Simulation summary

- tetragonal potassium aluminum silicide KAlSi (No. 129), pair: Al Si: PET-MAD, in a cluster expansion on structures that the potential relaxed and DFT didn't antisite concentration at 1000 K from a cluster expansion fitted to a machine-learned potential 0.0 %, E_ord (MLIP-CE) 195 meV atom⁻¹